First-principles data

compound; space group; method; electron density of states mass [m_e]; effective density of conduction states at 300 K [per cm³]; distance to the next conduction band [eV]; hole mass [m_e]; hole density of states mass [m_e]; effective density of valence states at 300 K [per cm³]
BiPoBr; P3m1; r²SCAN+rVV10; 0.15; 1.5e+18; 1.06; 0.52; 0.69; 1.4e+19